glassy InGaZnO4, Zn atom (bonded to 4 O; to 5 O without the defect; 2.13 Å from the defect) at an O vacancy (charge 0; the missing O was bonded to 1 In, 1 Ga and 2 Zn; nearest metals In at 1.7 Å, Zn at 1.9 Å, Zn at 2.1 Å, Ga at 2.6 Å and In at 3.3 Å) | r2SCAN (remark: such values missed their lab check; a learned potential made the glass) | C_Q(⁶⁷Zn) 15.5 MHz | asymmetry η_Q of the quadrupole coupling tensor 0.75